Computed values

1. SiH2I2 on Si-terminated IrSi(011) (cell axes b < a < c) pre-covered with 7.6 Si/nm², slab cell with a surface area of 1.57 nm²: rev-vdW-DF2 intramolecular I–Si bond length of the adsorbed species 2.47 Å, intramolecular Si–H bond length of the adsorbed species 1.49 Å